* (101)-oriented alpha-cristobalite SiO2 with 4.9 Q3 Si-OH surface sites per nm², band of the O-H stretch of weakly hydrogen-bonded OH bonded to Si (2 modes per cell) at the reacting site after the step O-SiMe3* + ZrCl4 → O-ZrCl3* + SiMe3Cl (earlier: SiMe3(NMe2) binds at O-H and loses NMe2 as HNMe2), 1.6 nm² supercell: DFT (PBEsol) (remark: such values missed their lab check in r2SCAN+rVV10; the product may have lower forms) harmonic band position averaged over modes with intensities as weights 3597 cm-1